Computed values

formula, symmetry, system, theory, remark, result
ordered Si0.5Ge0.5, Cm, -, DFT (PBEsol), doubtful: it includes the strain energy of another functional's geometry, E_f 0.02 eV atom⁻¹
MgCu2-type Pd2Sr, -, at the lattice parameters of CaPd2, PET-MAD-S 1.6 (machine-learned potential), -, polycrystalline P-wave velocity 4.376 km s⁻¹; polycrystalline transverse sound velocity 2.120 km s⁻¹; elastic Debye temperature θD 266.0 K
BN, P-6m2, -1% (0001) biaxial strain, rev-vdW-DF2, -, min. optical phonon freq. at Γ (imag. as negative) 50.36 cm^-1
BiSbSeTe2, -, 2D sheet, TPSS, -, calculated band gap Eg 0.73 eV